Simulation summary

interstitial H close to the interface between an h-BN overlayer and monolayer WSe2, 0.5 Å deep on the ML WSe2 side of interface 2, +1 charge state bonded to 1 N, -1 charge state bonded to 1 B | HSE06+D3(BJ) (remark: one site in one model; shallow levels aren't counted; includes a wider rearrangement of the stack) | stable charge with the Fermi level at the VBM of monolayer WSe2: 1 e | stable charge with the Fermi level at the CBM of monolayer WSe2: -1 e